Task: estimate the r2SCAN+rVV10 result for Fd-3m Ca2Ta2O7(100) on P42/nmc ZrO2(001).
Answer: work of separation W_sep 1.49 J/m², minimum interfacial distance 2.09 angstrom and interfacial dipole 0.653 eV

Task: estimate the r2SCAN+rVV10 result for LuNbO4(22-1) on cubic HfO2(111).
Answer: work of separation W_sep 2.67 J/m², minimum interfacial distance 1.93 angstrom and interfacial dipole -0.348 eV

Q: What does r2SCAN+rVV10 give for Fd-3m ZnAl2O4(100) on Fm-3m CoO(100)?
A: The work of separation W_sep is 1.81 J/m², the minimum interfacial distance is 1.76 angstrom and the interfacial dipole is 1.19 eV.

Task: estimate the r2SCAN+rVV10 result for In(101) on TiN(110) (rock salt structure).
Answer: work of separation W_sep 1.89 J/m², W_adh (upper limit 2 × metal surface energy) 1.03 J/m², Young–Dupré contact angle 0 ° and interfacial distance 2.33 angstrom

Task: estimate the r2SCAN+rVV10 result for ZnSb2O6(101) on AlPO4(10-10).
Answer: work of separation W_sep 1.08 J/m², minimum interfacial distance 1.76 angstrom and interfacial dipole 1.11 eV

Q: What does r2SCAN+rVV10 give for BaSiF6(11-20) on CuAlS2(101)?
A: The work of separation W_sep is 0.393 J/m², the minimum interfacial distance is 1.80 angstrom and the interfacial dipole is -1.31 eV.

Task: estimate the r2SCAN+rVV10 result for ScGe(010) on IrP3(110) (remark: this method failed a lab check: work of separation).
Answer: work of separation W_sep 2.34 J/m²

Q: What does r2SCAN+rVV10 give for BeS(110) on AgCl(110)?
A: The work of separation W_sep is 0.698 J/m², the minimum interfacial distance is 2.00 angstrom and the interfacial dipole is 0.298 eV.

Task: estimate the r2SCAN+rVV10 result for La4Ti3O12(10-14) on ZnO(11-20).
Answer: work of separation W_sep 1.51 J/m², minimum interfacial distance 1.97 angstrom and interfacial dipole -1.35 eV

Q: What does r2SCAN+rVV10 give for R-3c Ga2O3(0001) on P-3m1 BaMg2Sb2(0001)?
A: The work of separation W_sep is 2.56 J/m², the minimum interfacial distance is 2.14 angstrom and the interfacial dipole is -0.352 eV.

Task: estimate the r2SCAN+rVV10 result for AlSb(110) on LiI(110), coincidence cell 3.
Answer: work of separation W_sep 0.634 J/m², minimum interfacial distance 2.78 angstrom and interfacial dipole 0.860 eV

Task: estimate the r2SCAN+rVV10 result for LaTaO4(001) on LaGaO3(001), coincidence cell 4.
Answer: work of separation W_sep 1.64 J/m², minimum interfacial distance 2.07 angstrom and interfacial dipole -0.269 eV